Crystal  Space group  Case  Theory  Conduction band minimum below the vacuum level [eV]
Sr2SiS4  P21/m  (0 1 1) surface plane, SrS termination above S, from the bulk band edges  HSE06  1.80
Hg2SnSiP4  I-4  (1 1 0) surface plane, HgSiP2 termination above P, from the bulk band edges  HSE06  4.44